First-principles data

1. reaction Ru(CH2CHCHCH2)(PhEt)* → Ru(cyclo[C(CHCH3)CHCHCHCHCH])(CH2CHCHCH2)* + H* on Ru(0001) precovered with 7.5 H per nm², 1.59 nm² cell, PhEt: ethylbenzene: r2SCAN+rVV10//rev-vdW-DF2 (remark: the same calculation in rev-vdW-DF2 missed its lab check on clean surfaces' barriers) activation energy from the adsorbed reactant 0.37 eV, transition-state energy relative to the gas-phase reactant -3.25 eV, transition-state energy relative to that on the clean surface, both referenced to the gas phase 0.20 eV
2. reaction Ni(Cp)* → Ni* + (Cp)* on Ni-terminated δ-Ni2Si(100) (axes b < a < c): r2SCAN+rVV10//rev-vdW-DF2 (remark: the same calculation in rev-vdW-DF2 missed its lab check; the saddle has no imaginary mode on a rigid slab) activation energy from the adsorbed reactant 0.65 eV
3. the reaction CNH* → NH* + C* on Mo(110): rev-vdW-DF2 (remark: this method missed its lab check) activation energy from the adsorbed reactant 0.97 eV
4. CCHCHCHCC* → CCHCHCHC* + C* on Ir(211): r2SCAN+rVV10//rev-vdW-DF2 (remark: the same calculation in rev-vdW-DF2 missed its lab check) activation energy from the adsorbed reactant 1.05 eV
5. cleavage of hydrogen from surface-bound CH3NH, with CH3N and H both staying adsorbed, on NbSi2(10-12) terminated by silicon: optB88-vdW//rev-vdW-DF2 (remark: the same calculation in rev-vdW-DF2 missed its lab check) activation energy from the adsorbed reactant 1.22 eV
6. dissociation of adsorbed CNH2 into CNH* and H* on Si-terminated C54 TiSi2(111): r2SCAN+rVV10//rev-vdW-DF2 (remark: the same calculation in rev-vdW-DF2 missed its lab check) activation energy from the adsorbed reactant 1.06 eV
7. the reaction Cu(P(CH3)3)(Cp)* → Cu(P(CH3)3)* + (Cp)* on Al-terminated θ-CuAl2(001): r2SCAN+rVV10//rev-vdW-DF2 (remark: the same calculation in rev-vdW-DF2 missed its lab check; the saddle has no imaginary mode on a rigid slab) activation energy from the adsorbed reactant 0.06 eV, transition-state energy relative to the gas-phase reactant -1.72 eV
8. the reaction SiClF2* → SiF2* + Cl* on Ru/Si-terminated CsCl-type RuSi(110): RPBE//rev-vdW-DF2 activation energy from the adsorbed reactant 0.83 eV
9. C2* decomposition to 2 C* over tungsten (110): RPBE//rev-vdW-DF2 activation energy from the adsorbed reactant 1.86 eV
10. elementary step Si2_ads → 2 Si_ads at the Al-terminated Al3Ta(110) surface: RPBE//rev-vdW-DF2 activation energy from the adsorbed reactant 0.74 eV
11. Rh(CH2CHCH2)3* → Rh(CH2CHCH2)2* + CH2CHCH2* on NH-precovered Rh(111) (3.8 NH/nm²), cell cross-section 1.57 nm^2: RPBE//rev-vdW-DF2 (remark: only an estimate, as no saddle converged; the reactant is unbound in this method, so this means little) activation energy from the adsorbed reactant 0.59 eV
12. decomposition of adsorbed SiCl3N(C(CH3)(NCH3))(CH3) to adsorbed N,N'-dimethylacetamidinate and adsorbed SiCl3 over the Co/Si-terminated (100) surface of CoSi, Me-amd: N,N'-dimethylacetamidinate: rev-vdW-DF2 (remark: this method missed its lab check; a lower, chelated state may have been missed; DFT didn't follow the whole path) activation energy from the adsorbed reactant 0.20 eV